First-principles data

## O_N near the interface of pseudomorphic Al0.25Ga0.75N on GaN(0001), distance from interface 1 4.2 Å, within GaN, (0001) Ga-face in contact with Al0.25Ga0.75N
TASK results
remark: one site in one model; shallow levels aren't counted
stable charge across the gap of GaN: 1 e

## an O vacancy near the interface of HfO2 on GaN(0001), 4.8 Å into the amorphous HfO2 from interface 1, the Ga face, (0001), of GaN against HfO2, at a site bonded to 4 Hf
r2SCAN meta-GGA results
remark: one site in one model; shallow levels aren't counted; includes a wider rearrangement of the stack; a lower structure may be missing
stable charge across the gap of GaN: 2 e